Task: estimate the PBEsol result for RuCo3Si8 (Cmmm) (-2.25% biaxial strain in the (001) plane).
Answer: unit-cell parameter a 7.406 Å, unit-cell parameter b 10.70 Å, unit-cell parameter c 3.874 Å, crystallographic density D$_{x}$ 5.438 g/cm^3, average nearest-neighbor distance 2.282 Å and shortest Ru nearest-neighbour distance 2.392 Å

Q: What does PBEsol give for orthorhombic Ta$_{2}$W$_{2}$Mo (Fmm2) (uniaxially strained by -1.6% along [001])?
A: The unit-cell parameter a is 3.194 Å, the unit-cell parameter b is 4.586 Å, the unit-cell parameter c is 22.17 Å, the crystallographic density D$_{x}$ is 16.88 g/cm^3, the average nearest-neighbor distance is 2.701 Å and the shortest Ta nearest-neighbour distance is 2.727 Å.

Q: What does PBE+D3(BJ) give for rhombohedral PbGePAs (R3m)?
A: The unit-cell parameter a is 3.927 Å, the unit-cell parameter c is 25.85 Å, the crystallographic density D$_{x}$ is 5.567 g/cm^3, the average nearest-neighbor distance is 2.442 Å, the shortest As nearest-neighbour distance is 2.516 Å and the d$_{max}$ from As to its first coordination shell is 2.516 Å.

Task: estimate the PBE result for La3Ni3P7 (Amm2).
Answer: unit-cell parameter a 4.317 Å, unit-cell parameter b 4.375 Å and unit-cell parameter c 23.78 Å

Q: What does PBEsol give for corundum V$_{2}$O$_{3}$ (-0.75% equibiaxial strain in (0001))?
A: The unit-cell parameter a is 4.745 Å, the unit-cell parameter c is 14.35 Å, the crystallographic density D$_{x}$ is 5.339 g/cm^3, the average nearest-neighbor distance is 1.945 Å, the shortest O nearest-neighbour distance is 1.945 Å and the d$_{max}$ from O to its first coordination shell is 2.011 Å.
Experimentally, unstrained V2O3 (corundum, R-3c) has a = 4.951 Å and a density of 4.87 g/cm³ (given as specific gravity).

Q: What does PBE+D3(BJ) give for hexagonal NbWS$_{2}$Se$_{2}$ (P-6m2) (+3% equibiaxial strain in (0001))?
A: The unit-cell parameter a is 3.370 Å, the unit-cell parameter c is 12.28 Å, the crystallographic density D$_{x}$ is 6.859 g/cm^3, the average nearest-neighbor distance is 2.521 Å, the shortest W nearest-neighbour distance is 2.459 Å and the d$_{max}$ from W to its first coordination shell is 2.459 Å.

Task: estimate the PBEsol result for InGaO3 (R-3) (+1.2% biaxial strain in the (0001) plane).
Answer: unit-cell parameter a 5.305 Å, unit-cell parameter c 13.97 Å, crystallographic density D$_{x}$ 6.805 g/cm^3, average nearest-neighbor distance 2.001 Å, shortest Ga nearest-neighbour distance 1.971 Å and d$_{max}$ from Ga to its first coordination shell 2.085 Å

Q: What does PBE give for orthorhombic Sc$_{2}$VC$_{4}$ (Ibam)?
A: The unit-cell parameter a is 7.730 Å, the unit-cell parameter b is 8.580 Å and the unit-cell parameter c is 4.873 Å.